Relaxed structures from a DFT study of gaseous Sc(NMe2)2(OH); name: bis(dimethylamido)(hydroxo)scandium

They can include metastable forms and fragments. An ion may have rearranged or come apart. Learned potentials proposed many of the starting structures.

The neutral form of Sc(NMe2)2(OH) (4 C, 13 H, 2 N, 1 O and 1 Sc atoms, singlet), relaxed in ωB97X-D3(BJ):
21
pbc="F F F"
Sc 0.681 0.505 -0.318
C -1.193 -1.817 -1.218
N -0.127 -0.88 -1.507
C 0.368 -1.04 -2.863
H -0.862 -2.87 -1.323
H -1.561 -1.691 -0.187
H -2.061 -1.682 -1.896
H 1.18 -0.321 -3.068
H -0.426 -0.869 -3.618
H 0.771 -2.057 -3.042
C 0.672 1.847 2.354
N 0.044 0.815 1.547
C -1.01 0.14 2.275
H 1.129 1.433 3.276
H -0.053 2.623 2.673
H 1.471 2.352 1.786
H -1.812 0.839 2.59
H -1.481 -0.64 1.655
H -0.632 -0.354 3.194
O 2.096 1.569 -0.979
H 2.808 2.098 -1.332

The cation of Sc(NMe2)2(OH) (4 C, 13 H, 2 N, 1 O and 1 Sc atoms, charge +1, doublet), relaxed in ωB97X-D3(BJ):
21
pbc="F F F"
Sc 0.346 0.933 -0.701
C -1.443 -0.939 -1.381
N -0.047 -0.661 -1.684
C 0.555 -1.587 -2.627
H -1.591 -1.905 -0.863
H -1.866 -0.158 -0.699
H -2.082 -0.929 -2.282
H 1.599 -1.299 -2.817
H 0.015 -1.585 -3.59
H 0.547 -2.62 -2.234
C 0.446 1.841 2.375
N -0.027 0.788 1.512
C -0.596 -0.346 2.193
H 1.318 1.472 2.948
H -0.328 2.12 3.113
H 0.757 2.721 1.796
H -1.559 -0.048 2.652
H -0.773 -1.177 1.498
H 0.061 -0.676 3.017
O 1.911 1.854 -0.968
H 2.757 2.199 -1.26

The anion of Sc(NMe2)2(OH) (4 C, 13 H, 2 N, 1 O and 1 Sc atoms, charge -1, doublet), relaxed in ωB97X-D3(BJ):
21
pbc="F F F"
Sc 1.263 0.074 -0.139
C -0.698 -2.114 -0.937
N 0.062 -0.985 -1.403
C -0.167 -0.711 -2.796
H -0.464 -3.051 -1.495
H -0.483 -2.319 0.128
H -1.8 -1.961 -1.026
H 0.427 0.161 -3.117
H -1.238 -0.486 -3.018
H 0.114 -1.567 -3.454
C 0.761 1.643 2.4
N 0.182 0.691 1.488
C -1.186 0.403 1.82
H 0.783 1.276 3.452
H 0.212 2.615 2.414
H 1.806 1.868 2.12
H -1.828 1.316 1.821
H -1.626 -0.298 1.092
H -1.297 -0.055 2.832
O 2.182 1.499 -1.075
H 2.995 2 -1.108

The neutral form of Sc(NMe2)(OH) (2 C, 7 H, 1 N, 1 O and 1 Sc atoms, doublet), relaxed in ωB97X-D3(BJ):
12
pbc="F F F"
Sc -0.946 -0.422 1.616
C -1.045 0.945 -0.866
N -0.144 0.114 -0.091
C 1.115 -0.115 -0.759
H -1.303 0.491 -1.834
H -1.996 1.103 -0.329
H -0.627 1.944 -1.062
H 1.761 -0.743 -0.139
H 1.649 0.827 -0.957
H 0.978 -0.622 -1.726
O -0.034 -1.49 2.836
H 0.591 -2.03 3.31

The cation of Sc(NMe2)(OH) (2 C, 7 H, 1 N, 1 O and 1 Sc atoms, charge +1, singlet), relaxed in ωB97X-D3(BJ):
12
pbc="F F F"
Sc -1.363 0.564 1.095
C 0.487 -0.456 -1.255
N 0.107 0.001 0.072
C 1.206 0.085 1.028
H -0.393 -0.484 -1.896
H 1.225 0.219 -1.7
H 0.922 -1.46 -1.208
H 1.975 0.801 0.719
H 1.672 -0.887 1.216
H 0.845 0.444 2.023
O -2.947 0.593 0.225
H -3.736 0.578 -0.319

The anion of Sc(NMe2)(OH) (2 C, 7 H, 1 N, 1 O and 1 Sc atoms, charge -1, singlet), relaxed in ωB97X-D3(BJ):
12
pbc="F F F"
Sc -0.799 -0.564 1.713
C -1.11 0.972 -0.897
N -0.252 0.151 -0.081
C 1.025 -0.08 -0.706
H -1.32 0.51 -1.879
H -2.074 1.134 -0.401
H -0.671 1.967 -1.094
H 1.654 -0.706 -0.064
H 1.573 0.861 -0.896
H 0.926 -0.593 -1.681
O 0.56 -1.605 2.569
H 0.487 -2.048 3.417
